PBE0-D3(BJ)//ωB97X-D3(BJ) predicts that the gas-phase dissociative electron attachment e⁻ + HfCpMe → HfMe⁻ + Cp (remark: not checked against measurements) has a minimum energy thermochemically required for the reaction at 0 K of 4.17 eV.
ωB97M-V//ωB97X-D3(BJ) predicts that the gas-phase DEA pathway from Si(NH₂)₃ to the fragment anion NH₂⁻ and its neutral counterpart Si(NH₂)₂ (remark: not checked against measurements) has a minimum energy thermochemically required for the reaction at 0 K of 1.60 eV.
B2GP-PLYP-D3(BJ)//ωB97X-D3(BJ) gives the gas-phase dissociative ionization e⁻ + Si(GeH3)F3 → Si(GeH3)F2 + F⁺ + 2 e⁻ (remark: not checked against measurements) a minimum energy thermochemically required for the reaction at 0 K of 24.12 eV.
r²SCAN-D4//ωB97X-D3(BJ) gives the gas-phase ion-pair formation e⁻ + Rh(EtCp)(CO) → Rh(EtCp)⁻ + CO⁺ + e⁻ (remark: not checked against measurements; a ground state's spin is unsure) a minimum energy thermochemically required for the reaction at 0 K of 15.48 eV.
CCSD(T)//ωB97X-D3(BJ) gives the reaction AsH(SiH₃)(g) + e⁻ → AsH⁻(g) + SiH₃⁺(g) + e⁻ (remark: not checked against measurements) a minimum energy thermochemically required for the reaction at 0 K of 9.58 eV.
PBE0-D3(BJ)//ωB97X-D3(BJ) predicts that the gas-phase dissociative electron attachment e⁻ + IrOBr2 → IrBr2⁻ + O (remark: not checked against measurements; includes a large, rough spin-orbit shift) has a minimum energy thermochemically required for the reaction at 0 K of 1.24 eV.
B2GP-PLYP-D3(BJ)//ωB97X-D3(BJ) gives the gas-phase ion-pair formation e⁻ + BCl2(NHMe) → BCl(NHMe)⁺ + Cl⁻ + e⁻ (remark: not checked against measurements) a minimum energy thermochemically required for the reaction at 0 K of 8.17 eV.
PBE0-D3(BJ)//ωB97X-D3(BJ) predicts that the gas-phase dissociative ionization e⁻ + GaMe(NiPr2) → Ga(NiPr2)⁺ + CH3 + 2 e⁻ (remark: not checked against measurements) has a minimum energy thermochemically required for the reaction at 0 K of 8.04 eV.